Calculated properties

| Formula | Space group | Case | Method | Remark | Result |
|---|---|---|---|---|---|
| MoTiB₄ | P6/mmm | - | r²SCAN | - | N(E) within ~0.4 eV of E_F 0.337 states/eV per atom |
| Al₅PtCo₂Ir₂ | P1̄ | lead dopant on an aluminum site (next to 6 Al, 3 Co, 4 Ir and 1 Pt), substitution level 1/15 | MS-B86bl | - | N(E) within ~0.4 eV of E_F 0.330 states/eV per atom |
| RhCaN | P4/mmm | fluorine dopant on a nitrogen site, substitution level 1/8 | r²SCAN+rVV10 | - | N(E) within ~0.4 eV of E_F 0.482 states/eV per atom |
| Mn₄MoTi | F4̄3m | copper dopant on a manganese site, substitution level 1/16 | HSE | - | N(E) within ~0.4 eV of E_F 0.773 states/eV per atom |
| GaIn₃La₃ | P1̄ | neutral missing lanthanum atom (8-fold site), supercell size: 28 atoms | r²SCAN+SOC | - | N(E) within ~0.4 eV of E_F 0.766 states/eV per atom |
| MnRhAsO | P4/nmm | neutral N interstitial, 32-atom cell | r²SCAN | - | N(E) within ~0.4 eV of E_F 0.209 states/eV per atom; spin polarization near the Fermi level 4.30 %; cell spin magnetic moment 2.142 μB; maximum spin magnetic moment on a single atom 4.108 μB |
| PdSrSb | I4₁md | calcium dopant on a strontium site, substitution level 1/10 | r²SCAN | - | N(E) within ~0.4 eV of E_F 0.419 states/eV per atom |
| MnFe3Si4 | R3 | - | vdW-DF-cx | - | N(E) within ~0.4 eV of E_F 0.860 states/eV per atom; spin polarization near the Fermi level -7.02 %; maximum spin magnetic moment on a single atom 0.427 μB |
| Cu₄PtTa | F4̄3m | palladium dopant on a copper site, substitution level 1/16 | GGA-PBEsol | - | N(E) within ~0.4 eV of E_F 0.460 states/eV per atom |
| TiZrAs₂Te₂ | Imm2 | - | OFR2 | - | N(E) within ~0.4 eV of E_F 0.237 states/eV per atom |
| RhIrY₂ | P4/mmm | - | GGA-PBEsol | - | N(E) within ~0.4 eV of E_F 0.419 states/eV per atom |
| ordered Zr₀.₇₅Ti₀.₂₅N | I4/mmm | - | r²SCAN | - | N(E) within ~0.4 eV of E_F 0.398 states/eV per atom |
| AuCu4MgZn3 | Fmm2 | - | WC | - | N(E) within ~0.4 eV of E_F 0.275 states/eV per atom |
| NpTe | Fm-3m | Zr substituting for Np, 1 in 16 | GGA-PBEsol | - | N(E) within ~0.4 eV of E_F 3.218 states/eV per atom; spin polarization near the Fermi level 85.08 %; cell spin magnetic moment 66.95 μB; maximum spin magnetic moment on a single atom 3.908 μB |
| Cu9ZnGa2 | P4/mmm | neutral Zn vacancy, 48-atom cell | GAM | - | N(E) within ~0.4 eV of E_F 0.277 states/eV per atom |
| In₃Ag₂RhLa₃ | P31m | zinc dopant on an indium site, substitution level 1/9 | HSE | - | N(E) within ~0.4 eV of E_F 0.733 states/eV per atom |
| InNi₃ | P6₃/mmc | bismuth dopant on a nickel site, substitution level 1/18 | GGA-PBEsol | doubtful: the average over energy may be far from the value at the Fermi level itself, and can even change the other way | N(E) within ~0.4 eV of E_F 0.946 states/eV per atom |
| Zr₅HfSi₃ | Amm2 | - | GGA-PBEsol | - | N(E) within ~0.4 eV of E_F 0.750 states/eV per atom; Hill shear modulus 76.10 GPa; Hill-averaged Young's modulus 192.4 GPa; highest Γ-point phonon frequency of the simulation cell 410.1 cm-1; E_mix (ref. Hf₂Si and Zr₂Si, both P6̄2m) -12.20 meV per atom; Poisson's ratio ν_H in the Hill approximation 0.264 |
| RuTi₃ | Fm3̄m | tungsten dopant on a titanium site (next to 4 Ru and 4 Ti), substitution level 1/24 | r²SCAN | - | N(E) within ~0.4 eV of E_F 0.849 states/eV per atom; spin polarization near the Fermi level -9.68 %; cell spin magnetic moment 22.13 μB; maximum spin magnetic moment on a single atom 1.383 μB |
| Ti2Ir5Rh | I4/mmm | - | DFT-LDA | - | N(E) within ~0.4 eV of E_F 0.779 states/eV per atom |
| NiPdPtCo | I4̄m2 | neutral missing cobalt atom, supercell size: 32 atoms | GGA-PBEsol | - | N(E) within ~0.4 eV of E_F 1.354 states/eV per atom; spin polarization near the Fermi level -48.81 %; cell spin magnetic moment 24.15 μB; maximum spin magnetic moment on a single atom 1.975 μB |
| MgNiAu6 | P4/mmm | Ca substituting for Mg, 1 in 4 | r²SCAN+SOC | - | N(E) within ~0.4 eV of E_F 0.488 states/eV per atom |
| Co₂CuTe₄ | I4₁/amd | neutral tellurium-on-copper antisite defect, supercell size: 28 atoms | HSE | - | N(E) within ~0.4 eV of E_F 0.217 states/eV per atom |
| IrBa₂O₆ | P6₃mc | - | HSE12 | - | N(E) within ~0.4 eV of E_F 0.436 states/eV per atom |